Simulation summary

SnF$_{3}$(111) (Fm-3m)/CaSnO$_{3}$(01-12) (R-3) heterointerface by r2SCAN+rVV10 with HSE06 band edges => valence offset (film less substrate) 0.79 eV, conduction offset (film less substrate) -0.05 eV
GaGeTe(0001) (R-3m)/HfS$_{3}$(001) (P2$_{1}$/m) heterointerface by r2SCAN+rVV10 with HSE06 band edges => valence offset (film less substrate) 1.82 eV, conduction offset (film less substrate) 0.69 eV
BP(110) (F-43m)/TbNiSb(110) (F-43m) heterointerface by r2SCAN+rVV10 with HSE06 band edges (remark: 4f levels left out) => valence offset (film less substrate) -0.29 eV, conduction offset (film less substrate) 1.22 eV
BaZrO$_{3}$(110) (Pm-3m)/GaAs(110) (F-43m) heterointerface by r2SCAN+rVV10 with HSE06 band edges => valence offset (film less substrate) -3.31 eV, conduction offset (film less substrate) 0.06 eV
HfO$_{2}$(001) (P4$_{2}$/nmc)/RuS$_{2}$(100) (Pa-3) heterointerface by r2SCAN+rVV10 with HSE06 band edges => valence offset (film less substrate) -2.41 eV, conduction offset (film less substrate) 2.14 eV
P-4m2 InGaAs2(100) [zincblende (110)] on P-4m2 AlInP2(112) [zincblende (110)], fit 4 by r2SCAN+rVV10 with HSE06 band edges (remark: not checked against measurements) => valence offset (film less substrate) 0.85 eV, conduction offset (film less substrate) -0.78 eV
MgTiO$_{3}$(10-14) (R-3)/HgCdO$_{2}$(010) (C2/m) heterointerface by r2SCAN+rVV10 with HSE06 band edges => valence offset (film less substrate) -1.07 eV, conduction offset (film less substrate) 2.35 eV
BaTiO$_{3}$(010) (Amm2)/SnO$_{2}$(100) (P4$_{2}$/mnm) heterointerface by r2SCAN+rVV10 with HSE06 band edges => valence offset (film less substrate) 0.51 eV, conduction offset (film less substrate) 1.17 eV